First-principles data

Calculations on the Si-N cleavage reaction in the SiN_x wet etch by aqueous HCl (model cluster Si(NH2)2F-NHSiH3) (3 extra explicit H2O, [preassociated etchant] = 1 M, associative mechanism) with LC-ωPBE-D3(BJ)/SMD//B3LYP-D4 (remark: this method missed its lab check; probably overstates the barrier, as another protonated group would leave first; ωB97M-V's Si-N barriers are far below those from measured etch rates) yield a ΔG‡ at 25 °C (maximum rise in G from the reactants or any prior on- or off-path minimum) of 121.7 kJ/mol and a lg(k/s⁻¹) per bond from Eyring theory at 25 °C and c(preassociated etchant) = 1 mol/L of -8.5. Calculations on the breaking of the silicon-silicon bond in Si(SiH3)2(OH)-SiH3 (a molecular model of silicon) by liquid water (+4 explicit H2O, pure H2O, associative, not the lowest path found) with ωB97M-V/SMD//B3LYP-D4 (remark: this method missed its lab check) yield a free energy of activation ΔG_act (25 °C, max. rise from reactants or any prior minimum) of 104.4 kJ/mol. With LC-ωPBE-D3(BJ)/SMD//B3LYP-D4, we obtain for the aqueous cleavage of the Si-O bond of Si(OSiH3)(OH)2-OSiH3 (a cluster model of SiO2) by HF with acetic acid (3 further explicit waters, etchant at 1 mol/L, its parts already together, associative path) (remark: this method missed its lab check) a free energy of activation ΔG_act (25 °C, max. rise from reactants or any prior minimum) of 58.1 kJ/mol and a lg(k/s⁻¹) per bond from Eyring theory at 25 °C and c(preassociated etchant) = 1 mol/L of 2.6. Calculations on the aqueous cleavage of the Si-Ge bond of SiH(GeH3)(OH)-GeH3 (a cluster model of SiGe) by HF (3 further explicit waters, etchant at 1 mol/L, an alternative to the lowest path found, associative path) with LC-ωPBE-D3(BJ)/SMD//B3LYP-D4 (remark: this method missed its lab check; a structure keeps a stray imaginary mode; ωB97M-V's barriers for Ge and SiGe are far above those from measured etch rates) yield a free energy of activation ΔG_act (25 °C, max. rise from reactants or any prior minimum) of 94.1 kJ/mol. With PBE0-D3(BJ)/SMD//B3LYP-D4, we obtain for the aqueous cleavage of the Ga-O bond of Ga(OH)2(H2O)-OGa(OH)2(H2O) (a cluster model of Ga2O3) by oxalic acid (3 addl. explicit H2O, 1 M etchant, alt. path (not lowest found), ligand association at the metal first) (remark: this method missed its lab check; rough, as a constrained structure stands in for a saddle; the metal has fewer neighbors than in many solids, so may react far more easily than its film; the metal may hold too few waters; ωB97M-V's barriers on metals are below measured ones; forms with a further bridge, which can be much lower, were left out) a free energy of activation ΔG_act (25 °C, max. rise from reactants or any prior minimum) of 54.3 kJ/mol. With LC-ωPBE-D3(BJ)/SMD//B3LYP-D4, we obtain for the aqueous cleavage of the Si-Ge bond of Si(OSiH3)2(GeH3)-GeH3 (a cluster model of SiGe under its native oxide) by water (microsolvated by 3 additional waters, in pure water, direct adduct-free channel) (remark: this method missed its lab check; ωB97M-V's barriers for Ge and SiGe are far above those from measured etch rates) a free energy of activation ΔG_act (25 °C, max. rise from reactants or any prior minimum) of 87.0 kJ/mol and a decadic logarithm of the Eyring–Polanyi rate per bond in s⁻¹ at 25 °C in neat water of -2.5. With r2SCAN-D4/SMD//B3LYP-D4, we obtain for the aqueous oxidation of the Si-Si bond of SiH2(OH)-SiH2PH2 (a cluster model of phosphorus-doped silicon) by H2O2 (3 additional explicit water molecules, 1 M etchant, stepwise oxidation, alternative to the lowest pathway found) (remark: this method missed its lab check) a free energy of activation ΔG_act (25 °C, max. rise from reactants or any prior minimum) of 63.1 kJ/mol. Calculations on the aqueous cleavage of the Si-N bond of Si(NH2)3-N(SiH3)2 (a cluster model of silicon nitride) by HF (3 further explicit waters, etchant at 1 mol/L, associative path) with PBE0-D3(BJ)/SMD//B3LYP-D4 (remark: this method missed its lab check; probably overstates the barrier, as another protonated group would leave first; ωB97M-V's Si-N barriers are far below those from measured etch rates) yield a ΔG‡ at 25 °C (maximum rise in G from the reactants or any prior on- or off-path minimum) of 73.8 kJ/mol and a lg(k/s⁻¹) per bond from Eyring theory at 25 °C and c(etchant) = 1 mol/L of -0.1. Calculations on the In(OH)2(H2O)-PH2 + H2O2 reaction in water (In–P bond oxidation, cluster model of InP) (3 additional explicit water molecules, 1 M etchant, stepwise oxidation, alternative to the lowest pathway found) with ωB97M-V/C-PCM//B3LYP-D4 (remark: this method missed its lab check; probably too high, as this functional overestimates saddles with a long O-O bond; the metal has fewer neighbors than in many solids, so may react far more easily than its film; the metal may hold too few waters; ωB97M-V's barriers on metals are below measured ones) yield a free energy of activation ΔG_act (25 °C, max. rise from reactants or any prior minimum) of 146.6 kJ/mol. With PBE0-D3(BJ)/SMD//B3LYP-D4, we obtain for the aqueous oxidation of the Ge-H bond of GeH(GeH3)2-H (a cluster model of germanium) by H2O2 with HF (extra explicit H2O: 3, etchant: 1 M and preassociated, oxidation: single-step) (remark: this method missed its lab check; B3LYP-D4 and ωB97M-V disagree, so the saddle may be misplaced; ωB97M-V's barriers for Ge and SiGe are far above those from measured etch rates) a free energy of activation ΔG_act (25 °C, max. rise from reactants or any prior minimum) of 114.7 kJ/mol and a lg(k/s⁻¹) per bond from Eyring theory at 25 °C and c(preassociated etchant) = 1 mol/L of -7.3. With ωB97M-V/C-PCM//B3LYP-D4, we obtain for the aqueous cleavage of the In-O bond of In(OH)2(H2O)-OSn(OH)3 (a cluster model of an oxide of In, Ga, Zn or Sn, such as IGZO or ITO) by H3PO4 (with 3 extra explicit water molecules and 1 M etchant, route where the new group first attaches to the metal) (remark: this method missed its lab check; the metal has fewer neighbors than in many solids, so may react far more easily than its film; the metal may hold too few waters; ωB97M-V's barriers on metals are below measured ones; forms with a further bridge, which can be much lower, were left out) a free energy of activation ΔG_act (25 °C, max. rise from reactants or any prior minimum) of 39.4 kJ/mol and a lg(k/s⁻¹) per bond from Eyring theory at 25 °C and c(etchant) = 1 mol/L of 5.9. Calculations on Si–C bond cleavage by HF in the low-k organosilicate cluster model SiF3-CH3 in aqueous solution (no further explicit waters, etchant at 1 mol/L, direct path with no adduct) with r2SCAN-D4/SMD//B3LYP-D4 (remark: this method missed its lab check) yield a free energy of activation ΔG_act (25 °C, max. rise from reactants or any prior minimum) of 150.3 kJ/mol and a lg(k/s⁻¹) per bond from Eyring theory at 25 °C and c(etchant) = 1 mol/L of -13.5. With LC-ωPBE-D3(BJ)/SMD//B3LYP-D4, we obtain for the aqueous cleavage of the In-N bond of [In(OH)3-NH2]⁻ (a cluster model of InN in an alkali) by HF with H3O⁺ (3 further explicit waters, etchant at 1 mol/L, its parts already together, a path on which the metal first binds the new group) (remark: this method missed its lab check; the metal has fewer neighbors than in many solids, so may react far more easily than its film; the metal may hold too few waters; ωB97M-V's barriers on metals are below measured ones) a free energy of activation ΔG_act (25 °C, max. rise from reactants or any prior minimum) of 49.3 kJ/mol and a lg(k/s⁻¹) per bond from Eyring theory at 25 °C and c(preassociated etchant) = 1 mol/L of 4.2. With LC-ωPBE-D3(BJ)/SMD//B3LYP-D4, we obtain for the aqueous cleavage of the Ti-N bond of Ti(OH)3-NHTi(OH)3 (a cluster model of the oxidised surface of a nitride of Ti) by HO2⁻ (keeping its O-O bond) (with 3 extra explicit water molecules and 1 M etchant, route where the new group first attaches to the metal) (remark: this method missed its lab check; a lower path may exist; the metal has fewer neighbors than in many solids, so may react far more easily than its film; the metal may hold too few waters; ωB97M-V's barriers on metals are below measured ones; forms with a further bridge, which can be much lower, were left out) a ΔG‡ at 25 °C (maximum rise in G from the reactants or any prior on- or off-path minimum) of 42.3 kJ/mol and a lg(k/s⁻¹) per bond from Eyring theory at 25 °C and c(etchant) = 1 mol/L of 5.4. Calculations on the breaking of the silicon–silicon bond in Si(OH)3-SiH3 (a molecular model of silicon) by the F⁻ anion with the NH4⁺ cation in water (associative alternative to the most favorable pathway found, 1 M etchant as a preformed complex, 3 added explicit waters) with DLPNO-CCSD(T)/CBS//B3LYP-D4 plus ωB97M-V/SMD solvation (remark: this method missed its lab check) yield a free energy of activation ΔG_act (25 °C, max. rise from reactants or any prior minimum) of 64.5 kJ/mol. Calculations on the reaction of the F⁻ anion with the silicon nitride model compound Si(NH2)2F-NH2 to break the Si–N bond under aqueous conditions (associative alternative to the lowest reaction path identified, at 1 M etchant with 3 more explicit waters) with ωB97M-V/C-PCM//B3LYP-D4 (remark: this method missed its lab check; ωB97M-V's Si-N barriers are far below those from measured etch rates) yield a free energy of activation ΔG_act (25 °C, max. rise from reactants or any prior minimum) of 84.4 kJ/mol. Calculations on the aqueous cleavage of the Si-O bond of Si(CH3)3-OSi(OH)3 (a cluster model of a silylated oxide or low-k film) by HO2⁻ (keeping its O-O bond) (3 further explicit waters, etchant at 1 mol/L, associative path) with ωB97M-V/C-PCM//B3LYP-D4 (remark: this method missed its lab check) yield a free energy of activation ΔG_act (25 °C, max. rise from reactants or any prior minimum) of 76.7 kJ/mol and a lg(k/s⁻¹) per bond from Eyring theory at 25 °C and c(etchant) = 1 mol/L of -0.6. With ωB97M-V/SMD//B3LYP-D4, we obtain for the aqueous cleavage of the Si-O bond of SiF2-O in the ring SiF2O(SiH2O)4 (a cluster model of SiO2) by HF with H3O⁺ (3 further explicit waters, etchant at 1 mol/L, its parts already together, associative path) (remark: this method missed its lab check) a free energy of activation ΔG_act (25 °C, max. rise from reactants or any prior minimum) of 53.5 kJ/mol and a lg(k/s⁻¹) per bond from Eyring theory at 25 °C and c(preassociated etchant) = 1 mol/L of 3.4. Calculations on the aqueous reaction between the HF2⁻ anion and SiH(SiH3)2-H (a cluster analogue of silicon) that breaks the Si–H bond (1 further explicit water, etchant at 1 mol/L, associative path) with LC-ωPBE-D3(BJ)/SMD//B3LYP-D4 (remark: this method missed its lab check; B3LYP-D4 and ωB97M-V disagree, so the saddle may be misplaced; with so few waters the separated reactants lie too high, so the etchant seems too reactive) yield a free energy of activation ΔG_act (25 °C, max. rise from reactants or any prior minimum) of 97.0 kJ/mol and a lg(k/s⁻¹) per bond from Eyring theory at 25 °C and c(etchant) = 1 mol/L of -4.2. Calculations on H2F3⁻ attack on a Si(OH)3-OSi(OH)3 cluster representing SiO2 with Si–O bond rupture in aqueous medium (microsolvated by 3 extra waters, 1 mol/L etchant, associative route) with ωB97M-V/C-PCM//B3LYP-D4 (remark: this method missed its lab check) yield a free energy of activation ΔG_act (25 °C, max. rise from reactants or any prior minimum) of 39.1 kJ/mol and a lg(k/s⁻¹) per bond from Eyring theory at 25 °C and c(etchant) = 1 mol/L of 5.9. Calculations on the Si-Si bond-breaking attack of OH⁻(aq) on the Si(OH)3-SiH3 cluster model of silicon (1 further explicit water, etchant at 1 mol/L, associative path) with LC-ωPBE-D3(BJ)/SMD//B3LYP-D4 (remark: this method missed its lab check; with so few waters the separated reactants lie too high, so the etchant seems too reactive) yield a free energy of activation ΔG_act (25 °C, max. rise from reactants or any prior minimum) of 47.0 kJ/mol and a lg(k/s⁻¹) per bond from Eyring theory at 25 °C and c(etchant) = 1 mol/L of 4.6. Calculations on the aqueous reaction in which water, with the aid of NH3, breaks the Si-Br bond on post-halogen-etch silicon (modeled as the cluster Si(SiH3)3-Br) (microsolvated by 3 additional H2O, c(etchant) = 1 mol/L, direct path without an adduct) with PBE0-D3(BJ)/SMD//B3LYP-D4 (remark: this method missed its lab check; rough, as its top isn't a saddle) yield a free energy of activation ΔG_act (25 °C, max. rise from reactants or any prior minimum) of 31.9 kJ/mol and a lg(k/s⁻¹) per bond from Eyring theory at 25 °C and c(etchant) = 1 mol/L of 7.2. With r2SCAN-D4/SMD//B3LYP-D4, we obtain for the aqueous cleavage of the B-O bond of B(OH)2-OSi(OH)3 (a cluster model of borosilicate glass) by acid hydrolysis with H3O⁺ (no further explicit waters, etchant at 1 mol/L, associative path) (remark: this method missed its lab check; with so few waters the separated reactants lie too high, so the etchant seems too reactive) a free energy of activation ΔG_act (25 °C, max. rise from reactants or any prior minimum) of 83.5 kJ/mol and a lg(k/s⁻¹) per bond from Eyring theory at 25 °C and c(etchant) = 1 mol/L of -1.8. With LC-ωPBE-D3(BJ)/SMD//B3LYP-D4, we obtain for the aqueous cleavage of the Si-Ge bond of SiH2(GeH3)-GeH3 (a cluster model of SiGe) by HF2⁻ (3 further explicit waters, etchant at 1 mol/L, associative path) (remark: this method missed its lab check; rough, as its top isn't a saddle; ωB97M-V's barriers for Ge and SiGe are far above those from measured etch rates) a free energy of activation ΔG_act (25 °C, max. rise from reactants or any prior minimum) of 101.2 kJ/mol and a lg(k/s⁻¹) per bond from Eyring theory at 25 °C and c(etchant) = 1 mol/L of -4.9. With ωB97M-V/SMD//B3LYP-D4, we obtain for aqueous-phase Si–O bond scission in the SiO2 cluster model Si(OSiH3)F2-OSiH3 by HF in the presence of HCl (3 extra explicit H2O, [preassociated etchant] = 1 M, associative mechanism) (remark: this method missed its lab check) a free energy of activation ΔG_act (25 °C, max. rise from reactants or any prior minimum) of 47.4 kJ/mol and a lg(k/s⁻¹) per bond from Eyring theory at 25 °C and c(preassociated etchant) = 1 mol/L of 4.5. With ωB97M-V/C-PCM//B3LYP-D4, we obtain for aqueous-phase Si–C bond cleavage by H2O in a SiF3-CH3 cluster model of low-k organosilicate glass (+4 explicit H2O, pure H2O, associative, not the lowest path found) (remark: this method missed its lab check) a free energy of activation ΔG_act (25 °C, max. rise from reactants or any prior minimum) of 163.3 kJ/mol. Calculations on the oxidative attack of Cl2 on the Si–Si bond of SiH(SiH3)2–SiH3 (a cluster representing silicon) in water (extra explicit H2O: 3, etchant: 1 mol/L, mechanism: one-step oxidation) with ωB97M-V/SMD//B3LYP-D4 (remark: this method missed its lab check) yield a free energy of activation ΔG_act (25 °C, max. rise from reactants or any prior minimum) of 99.1 kJ/mol, a lg(k/s⁻¹) per bond from Eyring theory at 25 °C and c(etchant) = 1 mol/L of -4.6 and a log_10 of the second-order transition-state theory rate constant per bond in M⁻¹ s⁻¹ (25 °C, dilute limit) of -4.6. With r2SCAN-D4/SMD//B3LYP-D4, we obtain for the aqueous oxidation of the Si-Si bond of Si(SiH3)(OH)2-SiH3 (a cluster model of silicon) by peracetic acid with HF (3 further explicit waters, etchant at 1 mol/L, its parts already together, an alternative to the lowest path found, multistep oxidation) (remark: this method missed its lab check) a free energy of activation ΔG_act (25 °C, max. rise from reactants or any prior minimum) of 56.9 kJ/mol. With DLPNO-CCSD(T)/CBS//B3LYP-D4 plus ωB97M-V/SMD solvation, we obtain for the aqueous cleavage of the Si-N bond of SiF3-NH2 (a cluster model of silicon nitride) by F⁻ (3 further explicit waters, etchant at 1 mol/L, associative path) (remark: this method missed its lab check; rough, as its top isn't a saddle; ωB97M-V's Si-N barriers are far below those from measured etch rates) a free energy of activation ΔG_act (25 °C, max. rise from reactants or any prior minimum) of 44.7 kJ/mol and a lg(k/s⁻¹) per bond from Eyring theory at 25 °C and c(etchant) = 1 mol/L of 5.0. With ωB97M-V/SMD//B3LYP-D4, we obtain for the Si-Si bond-breaking attack of OH⁻(aq) on the Si(OH)F2-SiH3 cluster model of silicon (associative alternative to the lowest reaction path identified, at 1 M etchant with 3 more explicit waters) (remark: this method missed its lab check) a free energy of activation ΔG_act (25 °C, max. rise from reactants or any prior minimum) of 50.5 kJ/mol. Calculations on the Si-N bond-breaking reaction in wet etching of silicon nitride by aqueous HF plus H3O⁺ (cluster model Si(OH)3-NHSiH3) (3 extra explicit H2O, [preassociated etchant] = 1 M, associative mechanism) with DLPNO-CCSD(T)/CBS//B3LYP-D4 plus ωB97M-V/SMD solvation (remark: this method missed its lab check; ωB97M-V's Si-N barriers are far below those from measured etch rates) yield a free energy of activation ΔG_act (25 °C, max. rise from reactants or any prior minimum) of 32.3 kJ/mol and a lg(k/s⁻¹) per bond from Eyring theory at 25 °C and c(preassociated etchant) = 1 mol/L of 7.1. Calculations on HCl-induced Ge–O bond rupture in the germanium model cluster GeH2(GeH3)–OH in aqueous media (3 extra explicit H2O, [preassociated etchant] = 1 M, associative mechanism) with ωB97M-V/C-PCM//B3LYP-D4 (remark: this method missed its lab check) yield a free energy of activation ΔG_act (25 °C, max. rise from reactants or any prior minimum) of 25.0 kJ/mol and a lg(k/s⁻¹) per bond from Eyring theory at 25 °C and c(preassociated etchant) = 1 mol/L of 8.4.